First-principles data

Compound  Space group  Theory  Result
cubic LiAg3O4  P-43n, no. 218  r²SCAN  net magnetization 0.00 μ_B/atom
monoclinic K2MgZrMo4O16  C2/m, no. 12  r²SCAN+rVV10  density ρ 3.43 g/cm³; decomposition energy (negative if stable) 30 meV per atom; crystal binding energy relative to isolated atoms 5.78 eV per atom
trigonal CaIr2P2  P3_221, no. 154  a thermal average over PBEsol's bands (fitted to HSE06's, with spin-orbit coupling)  n-type conductivity effective mass from HSE06 bands 0.914 m₀; hole transport effective mass m*_σ from HSE06 bands 1.021 m₀
(40-1)-oriented monoclinic Th5Rh2 surface  C2/c, no. 15  r²SCAN  surface energy per unit area 1.31 J/m^2